Calculated properties

Crystal & Symmetry & Case & Method & Remark & Electron band mass [mₑ] \\
\hline
HfZr3O8 & Pmmm & on the lattice of HfTi3O8 & PBEsol & doubtful & 0.66 \\
Mg2SiO4 & Fd-3m & -2% biaxial strain in the (001) plane & PBEsol & - & 0.39 \\
PbTaAsO$_{6}$ & P312, no. 149 & - & r²SCAN & - & 0.62 \\
Sr2MgWO6 & I4/m & - & r²SCAN & - & 1.22 \\